DFT results

r2SCAN predicts that TiFe4P2 [P42/mnm, No. 136] has a formation enthalpy of -0.48 eV per atom.